Ca$_4$IrAu intermetallic (C2/c, no. 15) / DFT-r2SCAN / resistivity times mean free path along worst axis: 39.3 ×10⁻¹⁶ Ω m²
SrYBi$_2$ intermetallic (R-3m, no. 166) / r2SCAN+rVV10 / resistivity times mean free path along worst axis: 43.9 ×10⁻¹⁶ Ω m²
ScHfFeRh intermetallic (P4mm, no. 99) / DFT-r2SCAN / resistivity times mean free path along worst axis: 27.8 ×10⁻¹⁶ Ω m²
Fe5SiC (Cmc21) / DFT-r2SCAN / resistivity times mean free path along worst axis: 32.1 ×10⁻¹⁶ Ω m² / spin polarisation of current: 46 %
La$_3$Ag$_4$Ga$_4$ intermetallic (Immm, no. 71) / DFT-r2SCAN / resistivity times mean free path along worst axis: 30.5 ×10⁻¹⁶ Ω m²
Sr$_2$Ca intermetallic (Cmcm, no. 63) / DFT-r2SCAN / resistivity times mean free path along worst axis: 170 ×10⁻¹⁶ Ω m² / spin polarisation of current: 83 %
BaAuGa$_2$ intermetallic (R-3m, no. 166) / DFT-r2SCAN / resistivity times mean free path along worst axis: 23.2 ×10⁻¹⁶ Ω m²
Zr$_8$C$_3$N$_4$ (C2/m, no. 12) / DFT-r2SCAN / resistivity times mean free path along worst axis: 27.9 ×10⁻¹⁶ Ω m²